DFT results

Calculations on the reaction [C4H9O3P]H* + RuO4 → [C4H9O3P]ORuO2(OH)* at a full inhibitor layer of butylphosphonic acid (bound by BuPO3H2 + OH* → PC4H10O3* + H2O; 3.4 per nm²), less one molecule per cell, on amorphous SiO2 with 4.1 OH/nm² (1.45 nm² cell, gas at 10 Pa) with transition-state theory on r2SCAN+rVV10 (remark: not checked against measurements; one patch of a glass that a learned potential made; the slab has a lower form; with estimated vibrations) yield an activation energy of the reaction from the adsorbed state, from the local Arrhenius slope at 250 °C of 1.06 eV, a log10 of the prefactor of the reaction from the adsorbed state in s⁻¹ at 250 °C of 12.0, a lg(k/s⁻¹) for the reaction starting from the adsorbed state, 250 °C of 1.8, a log10 kr (reverse reaction, kr in s⁻¹) at 250 °C of -4.0 and a log10 of the reactive sticking probability at 250 °C of -8.5. With rev-vdW-DF2, we obtain for CO adsorbed on Ir(111) (1.03 nm² cell) a work function of the adsorbate-covered surface at 1.0 per nm² of 5.81 eV, a mean atoms-in-molecules (Bader) net charge per adsorbate at 1.0 per square nanometre of -0.11 e, a work function of the adsorbate-covered surface at 3.9 per nm² of 5.99 eV, a mean atoms-in-molecules (Bader) net charge per adsorbate at 3.9 per square nanometre of -0.11 e, a work function of the adsorbate-covered surface at 5.8 per nm² of 6.11 eV and a mean atoms-in-molecules (Bader) net charge per adsorbate at 5.8 per square nanometre of -0.11 e. With harmonic transition-state theory on RPBE//rev-vdW-DF2, we obtain for Co(CH2CHCH2)* → Co* + CH2CHCH2* on the Co/Si-terminated CoSi(100) surface (remark: DFT didn't follow the whole path) a log10(k1/s⁻¹), forward step, T = 200 °C of 1.1, a log10(k1/s⁻¹), forward step, T = 300 °C of 3.1, a log10(k1/s⁻¹), forward step, T = 400 °C of 4.5 and a 300 °C reverse rate constant per site at unit coverages, log10(k/s⁻¹) of 8.0. With r2SCAN+rVV10, we obtain for the reaction Si-CH3 + HCl → Si-Cl + CH4 of one molecule with one Si-CH3 bond in Si27C18O45H54 supercell representing low-k OSG (SiCOH) with 2 terminal methyls per 3 Si (at one 1.84 Å bond picked for a low transition state, with the attacked Si bonded to 3 O and 1 C, and the leaving C to 3 H and 1 Si at angles of 109°, 112° and 112° to the bond) (remark: this method missed its lab check on reaction energies; the glass is a bond-switching model) a free energy change of the reaction at 25 °C with the by-product evolved as gas and every gaseous species at 1 bar of -1.02 eV, a free energy change of the reaction at 400 °C with the by-product evolved as gas and every gaseous species at 1 bar of -0.97 eV and a free energy change of the reaction at 900 °C with the by-product evolved as gas and every gaseous species at 1 bar of -0.89 eV. With PW6B95-D3(BJ)//ωB97X-D3(BJ), we obtain for the bimolecular oxidative-addition reaction between Ru(CH2CHCH2)2(g) and H2(g) producing RuH2(CH2CHCH2)2(g) (remark: the same calculation in ωB97M-V missed its lab check on activation energies) a relative enthalpy ΔH of the singlet TS in step 2 of 2 at 298 K (separated reactants as zero) of -55.6 kJ mol⁻¹. Calculations on the gas-phase reaction Hf(CF3)Cl3⁻ → HfCl3⁻ + CF3 with ωB97M-V//ωB97X-D3(BJ) (remark: not checked against measurements) yield a ΔE of dissociation at 0 K of 3.49 eV. With r2SCAN+rVV10//rev-vdW-DF2, we obtain for the reaction C2H4* → CH2CH* + H* on Si-terminated C49-TiSi2(021) (axes a < c < b) (remark: the same calculation in rev-vdW-DF2 missed its lab check) a transition-state energy relative to the adsorbed reactant of 0.91 eV and an energy of the activated complex relative to the reactant in the gas phase of -0.50 eV. Calculations on the gas-phase reaction Hf(CH3O)(MeCp)2(CH3) + SiH3NHSiH3 → Hf(N(SiH3)2)(CH3O)(MeCp)2 + CH4 (second reactant: a molecular model of an imide bridge; surface modeled: silicon nitride) with ωB97X-D3(BJ) yield a distance between the newly bonded Hf and N atoms in the first product of 2.11 Å, a first-product Mayer bond order for the newly created Hf–N bond of 0.81, a Hirshfeld atomic charge of hafnium in product 1 of 0.61 e, a length of the newly formed H–C bond in the second product of 1.10 Å and a Mayer bond index for the H-C bond formed in the second product of 1.00. With HSE06 on r2SCAN geometries, we obtain for an O atom (bonded to 2 Ga and 2 Zn; 3.11 Å from the defect) at interstitial H (charge -1; as a hydroxyl; nearest metals Zn at 2.4 Å, Ga at 2.6 Å, Ga at 2.7 Å, Zn at 3.0 Å and Ga at 3.0 Å) in amorphous 1:1:2 indium-gallium-zinc oxide (remark: such values missed their lab check; a learned potential made the glass; metals trap two of the electrons, and in HSE06 such forms are almost never as stable as charge +1) a NQCC C_Q for ¹⁷O of 1.99 MHz. With DFT (r2SCAN), we obtain for O at a vacancy trap on the N sublattice of titanium nitride (TiN) (Fm-3m) (O next to 6 Ti) (remark: rough, from a coarse k-mesh) a defect relaxation volume of 1.3 Å³. Calculations on CoSi2 (Fm-3m) (fluorite-type structure, in uniaxial strain normal to (111), lateral lattice held) with DFT (PBEsol) (remark: not checked against measurements; in r2SCAN an instability sets in before the peak) yield a σ_ideal (uniaxial strain, first true-stress peak) of 33.4 GPa and an engineering strain at the peak of the tensile stress–strain curve of 24 %. Calculations on the surface reaction Ir(CH2CHCH2)2(ads) + H(ads) → Ir(CH2CHCH2)(ads) + CH3CHCH2(ads) on Si-terminated IrSi(011) (lattice parameters b < a < c) with rev-vdW-DF2 (remark: this method missed its lab check; the saddle is only one stage's, and another may be higher; DFT didn't follow the whole path) yield an activation energy relative to the separately adsorbed reactants of 1.19 eV. Calculations on an adatom of Li on free-standing monolayer 1T-PtSe2 with dielectric-dependent range-separated hybrid r2SCAN (remark: such values missed their lab check) yield an E(+/0) - E_VBM of 1.62 eV, a donor ionization energy (+/0) of 0.85 eV, an ε(+1/0) vs. vacuum of -4.82 eV, an acceptor ionization energy (0/−) of 2.19 eV, an E_CBM - E(0/−) of 0.28 eV and an ε(0/-1) vs. vacuum of -4.25 eV. With B3LYP-D4/C-PCM, we obtain for HF attack on Ge(GeH3)3–OH (molecular model of germanium) in water with cleavage of the Ge–O bond (3 further explicit waters, etchant at 1 mol/L, direct path with no adduct) (remark: this method missed its lab check) a ΔG at 25 °C from the lower to the upper of the two points defining the ωB97M-V barrier of 74.5 kJ mol⁻¹. With harmonic transition-state theory on optB88-vdW//rev-vdW-DF2, we obtain for the reaction CHCHO* → CHCO* + H* on Rh(211) (remark: the same calculation in rev-vdW-DF2 missed its lab check on barriers) a log10(k1/s⁻¹), forward step, T = 200 °C of 4.3, a log10(k1/s⁻¹), forward step, T = 300 °C of 5.9, a log10(k1/s⁻¹), forward step, T = 400 °C of 6.9 and a 300 °C reverse rate constant per site at unit coverages, log10(k/s⁻¹) of 0.6. Calculations on the (C_{O}–Mg_{Hf}) defect complex in HZO (HfZrO4) (Pc) (polar orthorhombic phase, Hf and Zr in alternate (001) planes, charge +2, at a 3-fold site of O, C1 symmetry, local vibrational mode: the highest of 3, mainly a stretch of O-C) with HSE06 at r2SCAN's lattice (remark: its lab check passed, but had no case like this) yield an ω_harm of 1384 cm-1.